Simulation summary

## Ta5Nb4Pt (space group P4/mmm)
PET-OMat-S (machine-learned potential) results
modulus of rigidity (Hill average): 33.07 GPa
Young's modulus E in the Hill approximation: 93.67 GPa
c11: 236.2 GPa
c12: 172.8 GPa
c13: 152.3 GPa
c33: 250.4 GPa